| Compound | System | Theory | Length of the O–H bond [angstrom] | Length of the O–Si bond [angstrom] | Bond length between surface O and adsorbate B [angstrom] | Hydrogen-bond distance from the donated H to the O acceptor [angstrom] |
|---|---|---|---|---|---|---|
| α-cristobalite SiO2(101) surface with 4.9 single silanol groups per nm² | surface O atom (bonded to H and Si, and to B of the adsorbate; donating an H bond to O; level with the adsorbate-free surface's top heavy atom) beside intact adsorbed BH3, areal coverage of 0.61 per square nanometer | r2SCAN+rVV10 | 0.97 | 1.67 | 1.65 | 2.16 |